In-Ga-Zn oxide (amorphous, 4:1:1 metal atomic ratio), Ga atom (bonded to 4 O; 2.58 Å from the defect) at interstitial H (charge +1; as a hydroxyl; nearest metals Zn at 2.4 Å, Zn at 2.5 Å, In at 2.6 Å, Ga at 2.6 Å and Ga at 2.8 Å) by DFT (r2SCAN) (remark: not checked against measurements; a learned potential made the glass; without the cell's charged background, about 0.2 eV higher per unit of positive charge; with the core hole its sign may differ) => initial-state Ga 1s binding-energy shift (relative to its element's mean in the defect-free film) 0.16 eV, initial-state Ga 1s binding-energy shift (relative to the same atom without the defect) 0.11 eV
In-Ga-Zn oxide (amorphous, 1:1:2 metal atomic ratio), Ga atom (bonded to 4 O; 3.99 Å from the defect) at an O vacancy holding one H (charge +1; as H on metal; the missing O was bonded to 1 Ga and 3 Zn; nearest metals Zn at 1.8 Å, Zn at 1.8 Å, Zn at 2.2 Å, Ga at 2.7 Å and Zn at 3.3 Å) by DFT (r2SCAN) (remark: not checked against measurements; a learned potential made the glass; without the cell's charged background, about 0.2 eV higher per unit of positive charge; with the core hole its sign may differ) => initial-state Ga 1s binding-energy shift (relative to its element's mean in the defect-free film) -0.06 eV, initial-state Ga 1s binding-energy shift (relative to the same atom without the defect) 0.12 eV
amorphous In-Ga-Zn oxide (In:Ga:Zn = 2:1:3), Ga atom (bonded to 5 O; 3.63 Å from the defect) at an O vacancy holding one H (charge +1; as H on metal; the missing O was bonded to 1 In and 2 Zn; nearest metals Zn at 1.8 Å, In at 2.0 Å, Zn at 2.6 Å, Zn at 3.4 Å and Zn at 3.4 Å) by DFT (r2SCAN) (remark: not checked against measurements; a learned potential made the glass; without the cell's charged background, about 0.2 eV higher per unit of positive charge; with the core hole its sign may differ) => initial-state Ga 1s binding-energy shift (relative to its element's mean in the defect-free film) 0.23 eV, initial-state Ga 1s binding-energy shift (relative to the same atom without the defect) 0.05 eV
amorphous Ga2O3, Ga atom (bonded to 5 O; 3.77 Å from the defect) at interstitial H (charge -1; as a hydroxyl; nearest metals Ga at 2.4 Å, Ga at 2.6 Å, Ga at 3.0 Å, Ga at 3.4 Å and Ga at 3.4 Å) by DFT (r2SCAN) (remark: not checked against measurements; a learned potential made the glass; metals trap two of the electrons; includes a lasting rearrangement of the glass; without the cell's charged background, about 0.2 eV higher per unit of positive charge; with the core hole its sign may differ) => initial-state Ga 1s binding-energy shift (relative to its element's mean in the defect-free film) 0.15 eV, initial-state Ga 1s binding-energy shift (relative to the same atom without the defect) 0.05 eV
amorphous ternary oxide containing indium and gallium in a mole ratio of 2 to 1, Ga atom (neighbours O at 1.84, 1.88, 1.98 and 2.04 Å; H at 1.77 Å; nearest metal In at 3.30 Å; 1.77 Å from the defect) at an O vacancy holding one H (charge +1; as H on metal; the missing O was bonded to 1 In and 2 Ga; nearest metals Ga at 1.8 Å, Ga at 2.0 Å, In at 2.6 Å, In at 3.3 Å and In at 3.3 Å) by DFT (r2SCAN) (remark: not checked against measurements; a learned potential made the glass; without the cell's charged background, about 0.2 eV higher per unit of positive charge; with the core hole its sign may differ) => initial-state Ga 1s binding-energy shift (relative to its element's mean in the defect-free film) 0.53 eV, initial-state Ga 1s binding-energy shift (relative to the same atom without the defect) 0.41 eV
amorphous In-Ga-Zn oxide (In:Ga:Zn = 2:3:1), Ga atom (bonded to 5 O; 2.58 Å from the defect) at an O vacancy (charge 0; the missing O was bonded to 2 In and 2 Ga; nearest metals Ga at 1.7 Å, In at 1.9 Å, Ga at 2.6 Å, In at 2.7 Å and Ga at 3.6 Å) by DFT (r2SCAN) (remark: not checked against measurements; a learned potential made the glass; with the core hole its sign may differ) => initial-state Ga 1s binding-energy shift (relative to its element's mean in the defect-free film) -0.03 eV, initial-state Ga 1s binding-energy shift (relative to the same atom without the defect) 0.11 eV
In-Ga-Zn oxide (amorphous, 1:2:1 metal atomic ratio), Ga atom (bonded to 4 O; 3.89 Å from the defect) at interstitial H (charge -1; as H on metal; nearest metals Ga at 1.6 Å, In at 2.1 Å, Zn at 2.9 Å, Zn at 3.4 Å and Zn at 3.4 Å) by DFT (r2SCAN) (remark: not checked against measurements; a learned potential made the glass; usually not the lowest form at this charge; includes a lasting rearrangement of the glass; without the cell's charged background, about 0.2 eV higher per unit of positive charge; with the core hole its sign may differ) => initial-state Ga 1s binding-energy shift (relative to its element's mean in the defect-free film) -0.17 eV, initial-state Ga 1s binding-energy shift (relative to the same atom without the defect) -0.09 eV
amorphous ternary oxide containing gallium and zinc in a mole ratio of 1 to 1, Ga atom (bonded to 4 O; 3.96 Å from the defect) at interstitial H (charge -1; as H on metal; nearest metals Zn at 1.6 Å, Zn at 2.0 Å, Zn at 3.2 Å, Ga at 3.2 Å and Zn at 3.5 Å) by DFT (r2SCAN) (remark: not checked against measurements; a learned potential made the glass; usually not the lowest form at this charge; without the cell's charged background, about 0.2 eV higher per unit of positive charge; with the core hole its sign may differ) => initial-state Ga 1s binding-energy shift (relative to its element's mean in the defect-free film) -0.12 eV, initial-state Ga 1s binding-energy shift (relative to the same atom without the defect) -0.01 eV